Calculated properties

* SiC (P6₃mc), glide on (0001) with slip vector 1/3[21̄1̄0], 4H polytype, in the shuffle set, under 3% compressive strain along the plane's normal, counting the work against that constant stress: PBEsol on r2SCAN geometries (remark: not checked against measurements) unstable stacking fault energy γ_usf with relaxation only normal to the slip plane 4005 mJ/m²
* InP (P6₃mc), glide on (101̄0) with slip vector 1/3[1̄21̄0], between atomic planes 2.41 Å apart: HSE06 on r2SCAN geometries (remark: not checked against measurements) unstable stacking fault energy γ_usf with relaxation only normal to the slip plane 1063 mJ/m²
* Hf (P6₃/mmc), glide on (101̄1) with slip vector 1/3[1̄21̄0]: LDA on r2SCAN geometries (remark: not checked against measurements) γ_usf, relaxed parallel as well as perpendicular to the slip plane 781 mJ/m²
* Al3Sc (Pm-3m), slip by 1/2[1-10] on (111), between atomic planes 2.43 Å apart, under 3% tensile strain along the plane's normal, counting the work against that constant stress: LDA on r2SCAN geometries (remark: not checked against measurements) unstable stacking fault energy γ_usf with relaxation only normal to the slip plane 816 mJ/m², γ-surface energy at the full slip vector, atoms relaxed only perpendicular to the slip plane 481 mJ/m²
* Zr (P6₃/mmc), glide on (101̄0) with slip vector 1/3[1̄21̄0], under 3% compressive strain along the plane's normal, counting the work against that constant stress: LDA on r2SCAN geometries (remark: not checked against measurements) unstable stacking fault energy γ_usf with relaxation only normal to the slip plane 241 mJ/m²
* AlAs (F4̄3m), glide on (110) with slip vector 1/2[11̄0]: LDA on r2SCAN geometries (remark: not checked against measurements) γ_usf, relaxed parallel as well as perpendicular to the slip plane 1269 mJ/m²
* TiN (Fm3̄m), glide on (111) with slip vector 1/2[11̄0]: r²SCAN (remark: not checked against measurements) γ_usf, relaxed parallel as well as perpendicular to the slip plane 1661 mJ/m², position of the unstable stacking fault as a fraction of the slip vector (normal and lateral relaxation) 0.3
* BeSe (F4̄3m), glide on (111) with slip vector 1/6[112̄], in the glide set: LDA on r2SCAN geometries (remark: not checked against measurements) unstable stacking fault energy γ_usf with relaxation only normal to the slip plane 1115 mJ/m², γ-surface energy at the full slip vector, atoms relaxed only perpendicular to the slip plane 28.3 mJ/m²